We ran PET-MAD-S 1.6+D3(BJ) (machine-learned potential) on CdZnSi2As4 [I-4] and found that its C$_{44}$ is 51.92 GPa, its ν$_{H}$ is 0.263, its aggregate compressional wave velocity V$_{P}$ is 4.964 km s⁻¹, its transverse acoustic velocity v$_{T}$ in polycrystalline form is 2.816 km s⁻¹ and its Debye temperature from elastic constants is 331.0 K. We ran SevenNet-l3i5 (machine-learned potential) on FePb$_{2}$ [I4/mcm] and found that its C$_{44}$ is 4.66 GPa, its max. Γ phonon freq. (computed cell) is 123.5 cm^-1, its ν$_{H}$ is 0.436, its aggregate compressional wave velocity V$_{P}$ is 2.793 km s⁻¹, its transverse acoustic velocity v$_{T}$ in polycrystalline form is 0.943 km s⁻¹ and its Debye temperature from elastic constants is 113.4 K. When Hf$_{3}$ZrPd$_{2}$ [P4mm] is calculated with PET-OMAD-S (machine-learned potential), the C$_{44}$ is 74.31 GPa, the ν$_{H}$ is 0.352, the aggregate compressional wave velocity V$_{P}$ is 3.918 km s⁻¹, the transverse acoustic velocity v$_{T}$ in polycrystalline form is 1.870 km s⁻¹ and the Debye temperature from elastic constants is 234.5 K. We ran EAM (force field) on Ta$_{3}$Ag$_{2}$ [I4/mmm] (remark: doubtful: it relaxed to a cell whose proportions differ from the given one's by over 8%) and found that its C$_{44}$ is 73.95 GPa, its ν$_{H}$ is 0.350, its aggregate compressional wave velocity V$_{P}$ is 3.818 km s⁻¹, its transverse acoustic velocity v$_{T}$ in polycrystalline form is 1.833 km s⁻¹ and its Debye temperature from elastic constants is 232.9 K. We ran PET-MAD-S 1.6 (machine-learned potential) on Hf5AlPb2 [I4/mcm] and found that its C$_{44}$ is 42.46 GPa, its ν$_{H}$ is 0.274, its aggregate compressional wave velocity V$_{P}$ is 3.671 km s⁻¹, its transverse acoustic velocity v$_{T}$ in polycrystalline form is 2.048 km s⁻¹ and its Debye temperature from elastic constants is 244.1 K. We ran PET-OMAD-S (machine-learned potential) on Zr4AuAg [P4/mmm] and found that its C$_{44}$ is 64.72 GPa, its ν$_{H}$ is 0.380, its aggregate compressional wave velocity V$_{P}$ is 4.023 km s⁻¹, its transverse acoustic velocity v$_{T}$ in polycrystalline form is 1.768 km s⁻¹ and its Debye temperature from elastic constants is 217.1 K. We ran SevenNet-0 (machine-learned potential) on Pb$_{4}$SnS$_{2}$Se$_{3}$ [R$\bar{3}$m] and found that its C$_{44}$ is 33.21 GPa, its ν$_{H}$ is 0.308, its aggregate compressional wave velocity V$_{P}$ is 3.155 km s⁻¹, its transverse acoustic velocity v$_{T}$ in polycrystalline form is 1.662 km s⁻¹ and its Debye temperature from elastic constants is 181.3 K. We ran PET-MAD-S 1.6 (machine-learned potential) on MgCu$_{6}$Zn$_{6}$ [P6/mmm] and found that its C$_{44}$ is 23.77 GPa, its ν$_{H}$ is 0.345, its aggregate compressional wave velocity V$_{P}$ is 4.511 km s⁻¹, its transverse acoustic velocity v$_{T}$ in polycrystalline form is 2.196 km s⁻¹ and its Debye temperature from elastic constants is 308.4 K.